{"formula": "MnF4", "sg": "I41/a", "case": "(211) surface, ending in F over F and 3 F", "xc": "r²SCAN+U", "magnetization integrated within the sphere around each topmost Mn atom [μB]": 2.34}
{"formula": "C32H22F10N2O6", "sg": "P-1", "case": "F-site Cl (ClF), 2i site at (0.26, 0.74, 0.56), in equilibrium with the host's decomposition products", "xc": "r²SCAN+rVV10 with HSE06 band edges", "formation energy ΔEf with the Fermi level at the center of the bandgap [eV]": -0.07}
{"formula": "2H-molybdenum disulfide", "case": "Se–C complex (SeS–CS)", "xc": "DFT-HSE06", "E_bind (positive if bound) for (C_S-Se_S)^{×} from C_S^{×} + Se_S^{×} [eV]": 0.12}
{"formula": "HZO", "sg": "Pc", "case": "Si–Al complex (SiHf–AlHf), ordered alloy", "xc": "PBE0", "remark": "the host may rearrange around Al_Hf–Si_Hf(+2); the host may rearrange around Al_Hf(+1)", "E_bind (positive if bound) for (Al_Hf-Si_Hf)^{••} from Al_Hf^{•} + Si_Hf^{•} [eV]": 0.64}